DFT results

Crystal	Space group	Case	Functional	Remark	Formation energy [eV]
cubic HfIrMnRh	F-43m, No. 216	neutral rhodium on the manganese site, 32-atom cell, from the pure elements	DFT-r2SCAN	-	1.63
YSc3Al2N6	C2/m	neutral Sc vacancy (site 1 of 2), 36-atom cell, from the pure elements	DFT-r2SCAN	-	10.29
Hf2Ta2C3N	Pmmm	neutral C-on-N antisite, 32-atom cell, from the pure elements	DFT-PBEsol	-	1.36
beta-B2CaH8	P42/m, No. 84	neutral calcium monovacancy, 44-atom cell, from the pure elements	DFT-r2SCAN	-	9.06
cubic BiK4O12Ta3	Im-3m, No. 229	neutral oxygen monovacancy (next to 2 Ta), 40-atom cell, from the pure elements	DFT-HSE06	doubtful: it includes the strain energy of another functional's geometry	3.92
tetragonal MgPd14Ti	P4/mmm, No. 123	neutral magnesium on the palladium site (site 4 of 5), 32-atom cell, from the pure elements	DFT-PBEsol	-	-0.80
ZrTiCu2Si4	P4mm	neutral Si vacancy (next to 4 Si, 2 Ti and 2 Zr), 32-atom cell, from the pure elements	r2SCAN+SOC	doubtful: it includes the strain energy of another functional's geometry	2.08
NiAg2Cu5	Pmmm	neutral C interstitial, 32-atom cell, from the pure elements	DFT (LDA)	doubtful: it includes the strain energy of another functional's geometry	1.13
rhombohedral GeMn4S8	R-3m, No. 166	neutral manganese monovacancy (site 1 of 2), 26-atom cell, from the pure elements	DFT-PBEsol	-	0.42
CdSnAs2	P-4m2	neutral As-on-Sn antisite, 32-atom cell, from the pure elements	vdW-DF3-opt2	doubtful: it includes the strain energy of another functional's geometry	1.02
monoclinic BiLiSe4Sn2	P2/m, No. 10	neutral bismuth on the tin site (site 1 of 2), 32-atom cell, from the pure elements	r2SCAN+SOC	doubtful: it includes the strain energy of another functional's geometry	0.41
tetragonal CuHf5Zn4	P4/mmm, No. 123	neutral zinc monovacancy (site 2 of 2), 40-atom cell, from the pure elements	BEEF-vdW	doubtful: it includes the strain energy of another functional's geometry	1.63
KCuS	P63/mmc	neutral Cu interstitial, 24-atom cell, from the pure elements	DFT-r2SCAN	-	3.02
trigonal BaCu2Ge2Y	P-3m1, No. 164	neutral barium monovacancy, 24-atom cell, from the pure elements	MACE-MPA-0 (machine-learned potential)	-	2.76
monoclinic Pt3SSe7Ti	Cm, No. 8	neutral selenium monovacancy (site 3 of 7), 24-atom cell, from the pure elements	r2SCAN+D3(BJ)	-	2.04
tetragonal Ga5NiU	P4/mmm, No. 123	neutral nickel on the gallium site (12-fold site), 28-atom cell, from the pure elements	DFT-r2SCAN	not the ground state; doubtful	0.31
orthorhombic Al6As5Sb	Pmm2, No. 25	neutral aluminum monovacancy (site 3 of 4), 72-atom cell, from the pure elements	DFT-r2SCAN	doubtful	4.42
rhombohedral CCrTi	R3m, No. 160	neutral chromium self-interstitial, 36-atom cell, from the pure elements	MACE-MPA-0 (machine-learned potential)	-	2.31
tetragonal Co12NbTaTi2	P4/mmm, No. 123	neutral titanium monovacancy, 32-atom cell, from the pure elements	r2SCAN+rVV10	doubtful: the cells may be in different spin or electronic states, so their differences needn't come from the stated change	1.83
tetragonal Ag2AlInPd2Zr2	P-4m2, No. 115	neutral aluminum on the indium site, 32-atom cell, from the pure elements	DFT-PBEsol	-	-0.18
orthorhombic Ba2O7Ta2	Cmcm, No. 63	neutral barium monovacancy (6-fold site), 44-atom cell, from the pure elements	DFT-HSE06	doubtful: it includes the strain energy of another functional's geometry	11.45
In5AlP4Sb2	Pmm2	neutral Sb-on-In antisite (next to 2 P and 2 Sb), 24-atom cell, from the pure elements	DFT-r2SCAN	-	1.84
tetragonal GaIn3P4	I-42m, No. 121	neutral gallium on the indium site (site 1 of 2), 32-atom cell, from the pure elements	DFT-HSE06	doubtful: it includes the strain energy of another functional's geometry	-0.12
rhombohedral OPu	R-3m, No. 166	neutral oxygen monovacancy, 28-atom cell, Pu-rich	DFT-PBEsol	-	0.77